First-principles data

- hydroxylated bixbyite In$_2$O$_3$(111) surface with 3.4 bridging OH groups per nm², O atom (in CH3O3S; bonded to S, and to In of the surface; one of 3 alike) of the adsorbed product of the step OH* + MeSO3H → O3SMe* + H2O, surface coverage 0.56 nm⁻²: HSE06 ΔSCF on r2SCAN+rVV10 geometries (remark: its lab check passed, but had no case like this; the product may have lower forms) O 1s BE (vs. E$_{vac}$ of the adsorbate-free surface, one-point calibration to experiment) 536.85 eV, ΔE$_B$(O 1s) relative to the substrate line 3.02 eV
- (010)-oriented monoclinic HfO$_2$ between two (001)-oriented TiN electrodes, O atom (bonded to 3 Hf at 2.08 to 2.12 Å; 3.1 Å from the defect's centre; 4.3 Å into the monoclinic HfO2(010) from the electrode's outer plane) at N on O's site (4.3 Å into the monoclinic HfO2(010) from the electrode's outer plane) in a stack: r2SCAN ΔSCF (remark: atoms' shifts narrowly missed their lab check; one small model of the interface; the stack has a lower, rebuilt form; includes a wider rearrangement of the stack; the oxide's binding energies are probably too high) O 1s binding energy relative to the Fermi level, calibrated to one measured line 531.74 eV
- bare monoclinic-phase HfO$_2$ ($\bar{1}$11) substrate, surface O atom (bonded to H and 2 Hf; 0.1 Å above the adsorbate-free surface's top heavy atom) beside reacted H2O2 (split into HO2 (on Hf) and H (on O)), surface coverage 0.76 nm⁻²: PBEsol ΔSCF on r2SCAN+rVV10 geometries (remark: its lab check passed, but had no case like this; other products may be lower) O 1s BE (vs. E$_{vac}$ of the adsorbate-free surface, one-point calibration to experiment) 537.21 eV, ΔE$_B$(O 1s) relative to the substrate line 1.56 eV
- a-Al$_2$O$_3$/a-InGaZn$_4$O$_7$ stack, mean line of the regular O atoms inside the amorphous InGaZn4O7 in a stack: r2SCAN ΔSCF on HSE06 geometries (remark: one small model of the interface) O 1s binding energy relative to the valence band maximum of amorphous InGaZn$_4$O$_7$, calibrated to one measured peak 528.76 eV
- bare Cu(111), O atom (in O2; bonded to O, and to Cu of the surface) of reacted O3 (split into O2 (on Cu) and O (on Cu)), coverage 1.14 per nm²: PBEsol ΔSCF on r2SCAN+rVV10 geometries (remark: other products may be lower) O 1s binding energy (referenced to the Fermi level, calibrated to one measured line) 530.15 eV
- a-InGaZnO$_4$ (6.9 OH/nm²), surface O atom (bonded to Zn and Ga, and to Zr of the adsorbate; 0.6 Å below the adsorbate-free surface's top heavy atom) beside reacted Zr(NMe2)4 (turned into C8H25N4Zr (with H from the slab, on Ga and O)), surface coverage 0.86 nm⁻²: r2SCAN ΔSCF on r2SCAN+rVV10 geometries (remark: its lab check passed, but had no case like this; one small patch, and a learned potential made the glass; the surface is metastable, as it has a lower form; other products may be lower) O 1s BE (vs. E$_{vac}$ of the adsorbate-free surface, one-point calibration to experiment) 534.49 eV, ΔE$_B$(O 1s) relative to the substrate line -0.06 eV, initial-state component of the O 1s binding energy shift with respect to the substrate line -0.28 eV, final-state term of ΔE$_B$(O 1s) relative to the substrate peak 0.22 eV
- hydroxylated alpha-phase Al$_2$O$_3$ (0001) with 15.3 × 10¹⁴ bridging OH groups per cm², surface O atom (bonded to H and 2 Al, and to Al of the adsorbate; donating 2 H bonds to O; 0.1 Å above the adsorbate-free surface's top heavy atom) beside the adsorbed product of the step O-AlMe2* + H2O → O-AlMe(OH)* + CH4 (earlier: AlMe3 monomer binds at O-H and loses Me as CH4), surface coverage 0.73 nm⁻²: r2SCAN ΔSCF on r2SCAN+rVV10 geometries (remark: its lab check passed, but had no case like this; the product may have lower forms) O 1s BE (vs. E$_{vac}$ of the adsorbate-free surface, one-point calibration to experiment) 536.22 eV, ΔE$_B$(O 1s) relative to the substrate line 1.98 eV, initial-state component of the O 1s binding energy shift with respect to the substrate line 1.36 eV, final-state term of ΔE$_B$(O 1s) relative to the substrate peak 0.62 eV
- gaseous sulfuryl chloride (SO2Cl2), O atom (bonded to S; one of 2 alike), one molecule in free space: r2SCAN ΔSCF on r2SCAN+rVV10 geometries E$_B$(O 1s) (E$_{vac}$ = 0, calibrated to one experimental line) 539.52 eV, ΔBE(O 1s) vs. gas-phase H$_2$O (reference O bonded to 2 H) -0.38 eV, O 1s initial-state shift vs. O bound to 2 H in H$_2$O(g) 1.55 eV, final-state contribution to the O 1s core-level shift relative to O bonded to 2 H in gas-phase H$_2$O -1.93 eV
- amorphous Ta2O5 between TiN(001) electrodes, O atom (bonded to 2 Ta at 1.80 to 2.13 Å with an angle of 145°; 3.7 Å into the amorphous Ta2O5 from the electrode's outer plane) in a stack: LAK ΔSCF on r2SCAN geometries (remark: atoms' shifts narrowly missed their lab check; one small model of the interface; the oxide's binding energies are probably too high) O 1s binding energy relative to the Fermi level, calibrated to one measured line 530.74 eV
- gaseous 2,2,6,6-tetramethyl-3,5-heptanedione (enol) (Hthd), O atom (bonded to C; accepting an H bond from O), one molecule in free space: PBEsol ΔSCF on r2SCAN+rVV10 geometries E$_B$(O 1s) (E$_{vac}$ = 0, calibrated to one experimental line) 537.08 eV, ΔBE(O 1s) vs. gas-phase H$_2$O (reference O bonded to 2 H) -2.82 eV
- TaN(001)/a-SiO$_2$/TaN(001) stack with 4.0 extra O atoms per nm², O atom (bonded to 1 Si at 1.65 Å and 1 Ta at 1.92 Å with an angle of 156°; 2.2 Å into the amorphous SiO2 from the electrode's outer plane) in a stack: PBEsol ΔSCF on r2SCAN geometries (remark: atoms' shifts narrowly missed their lab check; one small model of the interface; the oxide's binding energies are probably too high) O 1s binding energy relative to the Fermi level, calibrated to one measured line 531.24 eV
- Ir(111) slab with a p(2×2) array of O adatoms in threefold fcc positions (¼ monolayer), surface O atom (bonded to 3 Ir; level with the surface's top heavy atom; one of 4 alike): PBEsol ΔSCF on r2SCAN+rVV10 geometries O 1s binding energy (referenced to the Fermi level, calibrated to one measured line) 530.59 eV
- clean NiSi(010) (Pnma setting, b the shortest axis), O atom (bonded to C, and to Si of the surface) of intact adsorbed HCOOH, surface coverage 0.89 nm⁻²: RPBE ΔSCF on r2SCAN+rVV10 geometries (remark: its lab check passed, but had no case like this; the thin slab distorts; the surface is metastable, as it has a lower form) O 1s binding energy (referenced to the Fermi level, calibrated to one measured line) 531.66 eV
- a-SiO$_2$ (4.1 Si-CH$_3$/nm²), O atom (in a molecule with no bond to the surface; bonded to C; one of 6 alike) of intact adsorbed dicobalt hexacarbonyl tert-butylacetylene, surface coverage 0.69 nm⁻²: PBEsol ΔSCF on r2SCAN+rVV10 geometries (remark: its lab check passed, but had no case like this; one small patch, and a learned potential made the glass) O 1s BE (vs. E$_{vac}$ of the adsorbate-free surface, one-point calibration to experiment) 538.52 eV, ΔE$_B$(O 1s) relative to the substrate line 1.22 eV
- bare GaN(10-10), O atom (in ClMoO2; bonded to Mo) of the adsorbed product of the step MoO2Cl2 → MoO2Cl* + Cl*, coverage 1.01 per nm²: PBEsol ΔSCF on r2SCAN+rVV10 geometries (remark: its lab check passed, but had no case like this; the product may have lower forms; less sure, as electrons probably drifted into a level that the hole pulls down) O 1s BE (vs. E$_{vac}$ of the adsorbate-free surface, one-point calibration to experiment) 536.15 eV
- hydroxylated (0001) slab of wurtzite ZnO (bridging OH: 5.6 nm⁻²), surface O atom (bonded to 3 Zn, and to Ga of the adsorbate; level with the adsorbate-free surface's top heavy atom) beside the adsorbed product of the step O-H* + GaMe3 → O-GaMe2* + CH4, surface coverage 0.92 nm⁻²: PBEsol ΔSCF on r2SCAN+rVV10 geometries (remark: its lab check passed, but had no case like this; the slab has an unscreened polarization field; the slab's own field lowers the top's lines by roughly 0.2 eV against the substrate's; the product may have lower forms) O 1s BE (vs. E$_{vac}$ of the adsorbate-free surface, one-point calibration to experiment) 532.81 eV, ΔE$_B$(O 1s) relative to the substrate line -0.71 eV
- clean Rh(111), O atom (bonded to C) of intact adsorbed COS, surface coverage 1.01 nm⁻²: PBEsol ΔSCF on r2SCAN+rVV10 geometries (remark: its lab check passed, but had no case like this; at best metastable, as a reacted form is lower) O 1s binding energy (referenced to the Fermi level, calibrated to one measured line) 532.53 eV
- orthorhombic Hf$_{0.5}$Zr$_{0.5}$O$_2$(100) slab supported on non-crystalline Al$_2$O$_3$, mean line of the regular O atoms inside the orthorhombic Hf0.5Zr0.5O2 in a stack: PBEsol ΔSCF on HSE06 geometries (remark: one small model of the interface; the alloy is an ordered stand-in) core-level O 1s binding energy (from the valence band maximum of orthorhombic Hf0.5Zr0.5O2, calibrated to one measured line) 528.40 eV
- hydroxylated (001) face of anatase-phase TiO$_2$ bearing 4.7 terminal OH groups per square nanometer, surface O atom (bonded to H and Ti, and to Ti of the adsorbate; donating an H bond to O; 0.1 Å below the adsorbate-free surface's top heavy atom) beside the adsorbed product of the step O-H* + Ti(OiPr)4 → O-Ti(OiPr)3* + iPrOH, surface coverage 0.78 nm⁻²: HSE06 ΔSCF on r2SCAN+rVV10 geometries (remark: its lab check passed, but had no case like this; the real surface's full reconstruction is left out; the product may have lower forms) O 1s BE (vs. E$_{vac}$ of the adsorbate-free surface, one-point calibration to experiment) 536.88 eV, ΔE$_B$(O 1s) relative to the substrate line 1.13 eV
- 4H-SiC(0001) surface with one OH bonded to each topmost Si atom, surface O atom (bonded to H and Si, and to Al of the adsorbate; level with the adsorbate-free surface's top heavy atom; one of 3 alike) beside intact adsorbed AlCl3, surface coverage 1.02 nm⁻²: HSE06 ΔSCF on r2SCAN+rVV10 geometries (remark: its lab check passed, but had no case like this; an idealized termination) O 1s BE (vs. E$_{vac}$ of the adsorbate-free surface, one-point calibration to experiment) 537.73 eV
- hydroxylated (0001) surface of hexagonal La$_2$O$_3$ with 10.0 OH groups per nm², O atom (in ClMoO2; bonded to Mo, and to La of the surface; accepting an H bond from O) of the adsorbed product of the step O-H* + MoO2Cl2 → O-MoO2Cl* + HCl, surface coverage 0.83 nm⁻²: r2SCAN ΔSCF on r2SCAN+rVV10 geometries (remark: its lab check passed, but had no case like this; one of several forms of this termination; the surface is metastable, as it has a lower form; the product may have lower forms; a little less sure, as it converged slowly) O 1s BE (vs. E$_{vac}$ of the adsorbate-free surface, one-point calibration to experiment) 534.25 eV
- pristine MgO(100), surface O atom (bonded to 4 Mg, and to B of the adsorbate; 0.5 Å above the adsorbate-free surface's top heavy atom) beside intact adsorbed BCl3, surface coverage 0.71 nm⁻²: r2SCAN ΔSCF on r2SCAN+rVV10 geometries (remark: its lab check passed, but had no case like this; a bond of the surface opens) O 1s BE (vs. E$_{vac}$ of the adsorbate-free surface, one-point calibration to experiment) 535.89 eV, ΔE$_B$(O 1s) relative to the substrate line 2.02 eV, initial-state component of the O 1s binding energy shift with respect to the substrate line 1.90 eV, final-state term of ΔE$_B$(O 1s) relative to the substrate peak 0.12 eV
- silicon (100) surface (2×1) whose dimers each carry one hydrogen atom and one NH$_2$ group, with all the groups on the same side of the row, O atom (bonded to 2 Si of the surface) of reacted H2O2 (split into H2O (with no bond to the surface) and O (on Si)), surface coverage 0.85 nm⁻²: r2SCAN ΔSCF on r2SCAN+rVV10 geometries (remark: other products may be lower) O 1s BE (vs. E$_{vac}$ of the adsorbate-free surface, one-point calibration to experiment) 535.52 eV
- (2×2)-O_hcp/Ru(0001) at θ_O = 0.25, O atom (bonded to C, and to 2 Ru of the surface) of intact adsorbed HCHO, surface coverage 0.99 nm⁻²: r2SCAN ΔSCF on r2SCAN+rVV10 geometries O 1s binding energy (referenced to the Fermi level, calibrated to one measured line) 530.50 eV
- Mo(110)-(2×1) with 0.5 ML of O in threefold hollow sites, surface O atom (bonded to 3 Mo, and to Hf of the adsorbate; 0.1 Å above the adsorbate-free surface's top heavy atom; one of 2 alike) beside intact adsorbed HfF4, surface coverage 0.89 nm⁻²: PBEsol ΔSCF on r2SCAN+rVV10 geometries (remark: its lab check passed, but had no case like this) O 1s binding energy (referenced to the Fermi level, calibrated to one measured line) 530.89 eV
- (111)-oriented TiN with O on every N site of the next growth layer and H attached to one of every three such O atoms, surface O atom (bonded to 3 Ti, and to Ga of the adsorbate; level with the adsorbate-free surface's top heavy atom) beside intact adsorbed GaMe3, surface coverage 1.08 nm⁻²: PBEsol ΔSCF on r2SCAN+rVV10 geometries (remark: its lab check passed, but had no case like this; an idealized termination) O 1s binding energy (referenced to the Fermi level, calibrated to one measured line) 530.69 eV
- Si0.5Ge0.5(100)-(2×1), with one H on each dimer atom, O atom (in C5H11O2; bonded to H and C) of reacted tBuCOOH (turned into C5H11O2 (with H from the slab, on Si)), coverage 0.82 per nm²: r2SCAN ΔSCF on r2SCAN+rVV10 geometries (remark: one random arrangement of the alloy; other products may be lower) O 1s BE (vs. E$_{vac}$ of the adsorbate-free surface, one-point calibration to experiment) 537.44 eV
- monoclinic ZrO$_2$(001) hydroxylated to 7.5 bridged OH groups/nm², surface O atom (bonded to 2 Zr, and to Hf of the adsorbate; 0.3 Å below the adsorbate-free surface's top heavy atom) beside the adsorbed product of the step O-H* + HfCl4 → O-HfCl3* + HCl, surface coverage 0.93 nm⁻²: PBEsol ΔSCF on r2SCAN+rVV10 geometries (remark: its lab check passed, but had no case like this; the product may have lower forms) O 1s BE (vs. E$_{vac}$ of the adsorbate-free surface, one-point calibration to experiment) 535.38 eV, ΔE$_B$(O 1s) relative to the substrate line 0.25 eV
- clean W(110), O atom (in CO; bonded to C, and to W of the surface) of the adsorbed product of the step CoCp(CO)2 → Co(C5H5)(CO)* + CO*, surface coverage 0.88 nm⁻²: RPBE ΔSCF on r2SCAN+rVV10 geometries (remark: its lab check passed, but had no case like this; the product may have lower forms) O 1s binding energy (referenced to the Fermi level, calibrated to one measured line) 531.01 eV
- pristine Cu$_2$O(111), surface O atom (bonded to 3 Cu; level with the surface's top heavy atom; one of 4 alike): PBEsol ΔSCF on r2SCAN+rVV10 geometries (remark: its lab check passed, but had no case like this; another termination may be more stable; the surface is metastable, as it has a lower form) E$_B$(O 1s) (E$_{vac}$ = 0, calibrated to one experimental line) 535.43 eV, ΔE$_B$(O 1s) relative to the substrate line -0.58 eV
- Si$_3$N$_4$ (amorphous, 4.3 NH$_2$ + 4.3 NH per nm²), O atom (bonded to C, and to Si of the surface) of intact adsorbed butanal, surface coverage 0.86 nm⁻²: r2SCAN ΔSCF on r2SCAN+rVV10 geometries (remark: its lab check passed, but had no case like this; one small patch, and a learned potential made the glass; the surface is metastable, as it has a lower form; at best metastable, as a reacted form is lower) O 1s BE (vs. E$_{vac}$ of the adsorbate-free surface, one-point calibration to experiment) 535.11 eV
- orthorhombic Hf$_{0.5}$Zr$_{0.5}$O$_2$ capacitor with TiN(111) electrodes, mean line of the regular O atoms 3 to 5.5 Å from the metal in the orthorhombic Hf0.5Zr0.5O2 in a stack: PBEsol ΔSCF on r2SCAN geometries (remark: one small model of the interface; the oxide's binding energies are probably too high) O 1s binding energy relative to the Fermi level, calibrated to one measured line 531.63 eV